DD-r2SCAN run on baddeleyite-type HfO2, silicon–vacancy complex (Si_Hf–V_O), O sublattice position coordinated by 3 Hf atoms, mean separation 2.08 Å, total spin magnetization 1 μB (charge state +1), 0 μB (charge state 0), metastable state of the +1 defect (remark: one charge is never the lowest (negative U)) finished: (0/+) thermodynamic transition level above the valence band edge = 3.93 eV, (0/+) thermodynamic transition level below the conduction band edge = 2.65 eV
r2SCAN ΔSCF on r2SCAN+rVV10 geometries run on bare amorphous Al2O3 substrate, O atom (bonded to C) of intact adsorbed CO, adsorption density 0.90 nm⁻² (remark: one small patch, and a learned potential made the glass; less sure, as electrons probably drifted into a level that the hole pulls down) finished: O 1s binding energy (referenced to the vacuum level of the adsorbate-free surface, calibrated to one measured line) = 541.61 eV, XPS chemical shift of O 1s from the substrate component = 4.74 eV, final-state (screening) contribution to the O 1s binding energy shift from the substrate line = 0.50 eV
rev-vdW-DF2 run on Q³ α-cristobalite SiO2(101) surface (4.9 SiOH nm⁻²), band of the bend of OH bonded to Si (one mode per cell) at the reacting site after the step O-SiMe3* + GaMe3 → O-GaMe2* + SiMe4 (earlier: SiMe3(NMe2) binds at O-H and loses NMe2 as HNMe2), supercell cross-section 1.6 nm² (remark: not checked against measurements; the product may have lower forms) finished: out-of-plane IR intensity per cell = 38 km/mol
LC-ωPBE-D3(BJ)/SMD//B3LYP-D4 run on the aqueous cleavage of the Sn-O bond of Sn(OH)3-OSn(OH)3 (a cluster model of SnO2) by H3PO4, 2 further explicit waters, etchant at 1 mol/L, a path on which the metal first binds the new group (remark: this method missed its lab check; the change with temperature is unreliable; rough, as its top isn't a saddle; the metal has fewer neighbors than in many solids, so may react far more easily than its film; the metal may hold too few waters; ωB97M-V's barriers on metals are below measured ones; forms with a further bridge, which can be much lower, were left out) finished: log10 of the pseudo-first-order Eyring rate constant per bond in s⁻¹ at 80 °C and 1 mol/L etchant = 5.4, log10 of the pseudo-first-order Eyring rate constant per bond in s⁻¹ at 160 °C and 1 mol/L etchant = 6.9
r²SCAN run on am-InGaZnO4, O atom (bonded to 1 In, 1 Ga and 1 Zn; 2.63 Å from the defect) at an O vacancy with one H 4.1 Å away (charge -1; as H on metal; the missing O was bonded to 2 Ga and 1 Zn; the metals nearest to the vacant site are In at 2.0 Å, In at 2.1 Å, In at 2.4 Å, Ga at 2.8 Å and Ga at 3.5 Å) (remark: such values missed their lab check; a learned potential made the glass; it may ionize in a larger cell; metals trap two of the electrons, and in HSE06 such forms are almost never as stable as charge +1) finished: ¹⁷O QCC (C_Q) = 5.73 MHz, electric-field-gradient (EFG) asymmetry η = 0.13
RPBE//rev-vdW-DF2 run on reaction AlH3(N(CH3)3)* → AlH3* + N(CH3)3* on Al/Sc-terminated Al3Sc(111) precovered with 6.9 Cl per nm², cell cross-section 1.16 nm^2 (remark: an adsorbed state may be short-lived; it may split as it lands; only an estimate, as no saddle converged) finished: ETS − EIS, with the adsorbed reactant as initial state = 0.33 eV
HSE06 on r2SCAN geometries run on CdTe (F-43m) with Cl on 3.12% of the Te sites (4.5×10²⁰ cm⁻³), periodic array of neutral dopants, at the undoped r2SCAN+rVV10 lattice, no spin-orbit coupling (remark: not checked against measurements) finished: free electrons per dopant = 1, theoretical undoped host band gap = 1.543 eV
r²SCAN run on substitutional Co at the Ru site of the Σ5 (210)[001] symmetric tilt grain boundary in CsCl-type RuAl, solute swapped for a Ru atom 2.8 Å from the plane of the boundary, one per 1.19 nm² of boundary area (remark: not checked against measurements) finished: solute binding energy relative to a substitutional site in bulk RuAl, negative if bound = -0.01 eV